Simulation summary

r2SCAN predicts that Ca2 La1 O6 Ta1 (C2/m, monoclinic) has a heat of formation of -3.3 eV atom⁻¹.
HSE06 predicts that GaNbO4 (P2/c) has a heat of formation of -2.4 eV atom⁻¹.